amorphous InGaZnO4 (a-InGaZnO4), In atom (neighbours O at 2.13, 2.16, 2.17, 2.17, 2.18 and 2.20 Å; nearest metal In at 3.09 Å; 4.69 Å from the defect) at an O vacancy (charge +1; the missing O was bonded to 3 In and 1 Ga; nearest metals In at 2.0 Å, In at 2.1 Å, In at 2.4 Å, Ga at 2.4 Å and Ga at 2.9 Å)
functional: DFT-r2SCAN
remark: a learned potential made the glass; this form is never the stable one in HSE06
s contribution to the local spin moment in the PAW sphere: 0.003 electrons
atomic p spin population (PAW sphere): 0.002 electrons
atomic d spin population ρ_d within the PAW radius: 0.001 electrons